Calculated properties

LiAuF₆ (space group R3̄, no. 148) by r2SCAN+rVV10 -> G 22 GPa, Young's modulus E 54 GPa
K₂BaTe₂ (space group P3̄m1, no. 164) by DFT (r2SCAN) -> computed minimum direct energy gap 2.81 eV
Ba₅AuGa₅ (space group P6̄m2, no. 187) by DFT (r2SCAN) -> heat of formation -0.51 eV/atom
Mn₂ON (space group Cm, no. 8) by r2SCAN+rVV10 -> heat of formation -1.17 eV/atom
TbAu₂Cd (space group Fm3̄m, no. 225) by DFT (r2SCAN) -> average volume per atom 20.8 A^3/atom
CuCd(OH)₄ (space group P2₁, no. 4) by r2SCAN+D4 -> computed electronic band gap 1.70 eV
NpIr₂Si₂ (space group I4/mmm, no. 139) by DFT (r2SCAN) (remark: the magnetic order is undecided) -> maximum on-site magnetic moment 3.62 Bohr magnetons, magnetization 0.00 T, absolute DOS spin polarization at E_F 0.0 %, min(E_non-FM) − E_FM -2 meV per magnetic atom
CsCoS2 (space group Immm) by DFT (r2SCAN) -> maximum on-site magnetic moment 2.25 Bohr magnetons, magnetization 0.00 T, min(E_non-FM) − E_FM -49 meV per magnetic atom
BaTiFeAs₂ (space group Cmme, no. 67) by DFT (r2SCAN) -> crystallographic density D_x 5.75 g/cm3, atomization energy per atom 4.33 eV/atom, DOS at the Fermi level 0.312 per eV per atom
La3MgN (space group Pm-3m) by DFT (r2SCAN) -> G 35 GPa, Young's modulus E 88 GPa
GdCuAl (space group P6̄2m, no. 189) by DFT (r2SCAN) -> G 48.5 GPa, Young's modulus E 122 GPa
Hg₃SCl₂ (space group P1̄, no. 2) by r2SCAN+rVV10 -> heat of formation -0.55 eV/atom
Na₂CoSe₂ (space group Ibam, no. 72) by r2SCAN+rVV10 -> crystallographic density D_x 3.89 g/cm3, signed distance to the hull of all other phases (positive above) -5 meV per atom, atomization energy per atom 3.42 eV/atom
Ni₆BP₂ (space group P6̄, no. 174) by DFT (r2SCAN) -> magnetic moment 0.00 μB per atom
Ba2AcBiO6 (space group Fm-3m) by DFT (r2SCAN) -> average volume per atom 18.1 A^3/atom
FeReF₆ (space group P1̄, no. 2) by r2SCAN+U -> crystallographic density D_x 5.55 g/cm3